First-principles data

Task: estimate the r2SCAN result for CoHf$_4$P (P4/mcc) (-2.25% uniaxial deformation along [001]) (remark: doubtful).
Answer: E$_{strain}$ 5.745 meV atom⁻¹

Q: What does PBEsol give for ordered In$_{0.5}$Ga$_{0.5}$BAs$_2$ (P1) ((001) biaxial strain, ε = +0.75%)?
A: The E$_{strain}$ is 0.967 meV atom⁻¹ and the average of the two in-plane principal stresses (tension taken as positive) is 1.105 GPa.

Q: What does PET-OMat-S+D3(BJ) (machine-learned potential) give for ordered CrS$_{1.5}$Se$_{0.5}$ (P3m1) ((0001) biaxial strain, ε = +0.5%)?
A: The E$_{strain}$ is 0.599 meV atom⁻¹ and the average of the two in-plane principal stresses (tension taken as positive) is 1.192 GPa.

Q: What does EAM (force field) give for L12 PtFe$_3$ (Pm$\bar{3}$m) ((111) biaxial strain, ε = +0.5%)?
A: The E$_{strain}$ is 0.538 meV atom⁻¹ and the average of the two in-plane principal stresses (tension taken as positive) is 1.429 GPa.

Task: estimate the MACE-MPA-0 (machine-learned potential) result for Al$_3$Co$_6$Y$_2$B (P$\bar{6}$m2) (-2% uniaxial deformation along [0001]).
Answer: E$_{strain}$ 2.743 meV atom⁻¹ and applied uniaxial stress (σ > 0 for tension) -3.120 GPa

Task: estimate the PET-OMat-S (machine-learned potential) result for Al$_6$Zn$_6$ScY$_2$ (Fmmm) (+2.4% uniaxial deformation along [001]).
Answer: E$_{strain}$ 3.355 meV atom⁻¹ and applied uniaxial stress (σ > 0 for tension) 2.401 GPa

Q: What does PET-OMat-S (machine-learned potential) give for TaPd (P4/nmm) (+2% uniaxial strain along [100])?
A: The E$_{strain}$ is 0.531 meV atom⁻¹ and the applied uniaxial stress (σ > 0 for tension) is 0.523 GPa.

Task: estimate the PET-OMat-S (machine-learned potential) result for CuGeSiP$_3$ (Cm) ((100) biaxial strain, ε = -1.5%).
Answer: E$_{strain}$ 4.785 meV atom⁻¹ and average of the two in-plane principal stresses (tension taken as positive) -2.696 GPa

Task: estimate the AM05 result for WHfO$_5$ (C2/m) (-0.5% uniaxial deformation along [001]).
Answer: E$_{strain}$ 0.192 meV atom⁻¹ and applied uniaxial stress (σ > 0 for tension) -0.750 GPa

Q: What does rigid-ion Morse (force field) give for brookite (TiO$_2$) (applied [001]–[100] shear of +3.6%)?
A: The E$_{strain}$ is 5.068 meV atom⁻¹ and the stress in shear is 4.155 GPa.

Q: What does rigid-ion Morse (force field) give for BaSrTi2O6 (P4/mmm) (+0.8% biaxial strain in the (001) plane)?
A: The E$_{strain}$ is 1.149 meV atom⁻¹ and the average of the two in-plane principal stresses (tension taken as positive) is 1.813 GPa.

Task: estimate the PET-MAD-S 1.6 (machine-learned potential) result for InAlS3 (P63/mmc) (-2% biaxial strain in the (10-10) plane).
Answer: E$_{strain}$ 6.016 meV atom⁻¹ and average of the two in-plane principal stresses (tension taken as positive) -2.344 GPa

Task: estimate the SevenNet-l3i5 (machine-learned potential) result for Ag$_5$Cu (Cmmm) ((001) biaxial strain, ε = +1.5%).
Answer: E$_{strain}$ 1.517 meV atom⁻¹ and average of the two in-plane principal stresses (tension taken as positive) 0.884 GPa

Task: estimate the r2SCAN result for BiNiRhSrSb (P4/nmm) (applied [100]–[001] shear of +2.25%) (remark: doubtful).
Answer: E$_{strain}$ 1.074 meV atom⁻¹

Q: What does EAM (force field) give for Ag$_3$Co$_3$W$_2$ (Amm2) (applied [100]–[001] shear of +2.25%) (remark: doubtful: the cells may differ in a second way, such as a distortion that only some of them made, so their differences needn't come from the stated change)?
A: The E$_{strain}$ is -28.91 meV atom⁻¹ and the stress in shear is -2.653 GPa.

Q: What does SevenNet-l3i5 (machine-learned potential) give for HgCs$_2$Se$_2$ (C2/m) ((001) biaxial strain, ε = +1.2%) (remark: doubtful)?
A: The E$_{strain}$ is 1.031 meV atom⁻¹ and the average of the two in-plane principal stresses (tension taken as positive) is 0.280 GPa.